compound & symmetry & method & result \\
\hline
HfNpN$_2$Te & P2$_1$/m, No. 11 & r²SCAN shifted to the HSE06 gap & calculated onset energy in excess of the band gap E$_g$ 0.15 eV; direct absorption edge (α = 10 μm⁻¹) 1.98 eV; optical absorption coefficient for vertical transitions at a wavelength of 589 nm 19 per μm; ideal solar cell efficiency for a 0.5 μm thick absorber with direct absorption only 27.5 % \\
Nb$_3$HfC$_4$ & Pm$\bar{3}$m, No. 221 & DFT-r2SCAN & ΔE$_f$ -0.75 eV per atom \\
Bi$_9$Si$_6$O$_{26}$ & P1, No. 1 & DFT-r2SCAN & energy above hull (E$_{hull}$) 82 meV atom⁻¹; cohesion energy 5.00 eV per atom; crystallographic density D$_x$ 7.03 g/cm3; formation energy per atom including spin-orbit coupling -1.909 eV per atom \\
Rb2Ga2Sb2O7 & P-3m1 & r²SCAN with spin–orbit coupling & spin splitting of the valence band 0.00 meV; α (VB spin splitting) 0.00 eV Å; conduction-band spin splitting Δ$_c$ 0.00 meV; conduction-band spin-splitting coefficient α 0.00 eV Å \\
TcRb$_2$Cl$_5$F & I4mm, No. 107 & r²SCAN+rVV10 & principal EFG component V$_{zz}$ at the Rb site 1.43 ×10²¹ V/m²; η$_Q$(Rb) 0.03; absolute value of eQV_zz/h at the rubidium nucleus 4.62 MHz; highest nuclear quadrupole resonance frequency of rubidium 2.31 MHz; principal EFG component V$_{zz}$ at the Tc site -4.60 ×10²¹ V/m²; η$_Q$(Tc) 0.00 \\
Cd$_3$AgCl$_8$ & C2/m, No. 12 & DFT-HSE06 & calculated band gap 1.09 eV \\
RhKTe$_2$ & R$\bar{3}$m, No. 166 & r²SCAN+rVV10 shifted to the HSE06 gap & calculated onset energy in excess of the band gap E$_g$ 0.34 eV; direct absorption edge (α = 10 μm⁻¹) 1.61 eV; optical absorption coefficient for vertical transitions at a wavelength of 589 nm 57 per μm; ideal solar cell efficiency for a 0.5 μm thick absorber with direct absorption only 22.7 % \\
CeLiClF$_4$ & C2/m, No. 12 & DFT-HSE06 & calculated minimum vertical gap between the valence and conduction bands 2.47 eV; calculated electronic band gap E$_g$ with SOC included 2.35 eV; calculated E$_g$^dir (with SOC) 2.37 eV \\